{"compound": "Y4ScSe4", "space_group": "I4/m, No. 87", "method": "HSE06 hybrid DFT", "calculated band gap [eV]": 0.00}
{"compound": "Ba7Sb4O(010) slab", "space_group": "C2/m, No. 12", "system": "slab thickness = 8.5 Å", "method": "HSE06 hybrid DFT", "calculated band gap [eV]": 0.96}
{"compound": "ScSi", "space_group": "P2_1/m, No. 11", "experiment": "ScSi (Cmcm): band gap 0 eV (metallic, no gap)", "method": "r2SCAN meta-GGA", "calculated band gap [eV]": 0.00}
{"compound": "Mn6Ga5Al", "space_group": "Cmmm", "system": "(010) surface, 17.1 Å film", "method": "HSE06 hybrid DFT", "calculated band gap [eV]": 0.00}
{"compound": "SrMgZn2F8(100) slab", "space_group": "Cmmm, No. 65", "system": "slab thickness = 10.1 Å", "method": "DFT (PBEsol)", "calculated band gap [eV]": 3.70}
{"compound": "CsBiSTe", "space_group": "R3m, No. 160", "method": "TASK", "calculated band gap [eV]": 2.17}
{"compound": "In2Al2SSe3", "space_group": "Pm, No. 6", "method": "DD-r2SCANH", "calculated band gap [eV]": 2.22}
{"compound": "Ni4Au2Sn7(100) slab", "space_group": "C2/m, No. 12", "system": "slab thickness = 13.2 Å", "method": "HSE06 hybrid DFT", "calculated band gap [eV]": 0.00}
{"compound": "MgAg5Ga6(010) slab", "space_group": "C2/m, No. 12", "system": "slab thickness = 8.8 Å", "method": "DFT (PBEsol)", "calculated band gap [eV]": 0.00}
{"compound": "Ti2NiAl(100) slab", "space_group": "I4/mmm, No. 139", "system": "slab thickness = 8.2 Å", "method": "HSE06 hybrid DFT", "calculated band gap [eV]": 0.00}
{"compound": "Cs3AgF4(100) slab", "space_group": "Immm, No. 71", "system": "slab thickness = 4.0 Å", "method": "WC", "remark": "doubtful", "calculated band gap [eV]": 2.75}
{"compound": "PdNi5", "space_group": "P-3m1, No. 164", "method": "HSE06 hybrid DFT", "calculated band gap [eV]": 0.00}
{"compound": "TiCuAl(11-20) slab", "space_group": "P-6m2, No. 187", "system": "slab thickness = 8.4 Å", "method": "r2SCAN meta-GGA", "calculated band gap [eV]": 0.00}
{"compound": "SrIr4Ga2Ge4", "system": "(001) film, approximately 9 Å thick, indexed in the ordered unit cell, with Pb on the outermost Ge sites", "method": "r2SCAN meta-GGA", "calculated band gap [eV]": 0.00}
{"compound": "SbAsP6", "space_group": "R3", "method": "HSE06 hybrid DFT", "calculated band gap [eV]": 1.37}
{"compound": "MgScPd4Sn2(11-20) slab", "space_group": "R-3m, No. 166", "system": "slab thickness = 11.4 Å", "method": "HSE06 hybrid DFT", "calculated band gap [eV]": 0.00}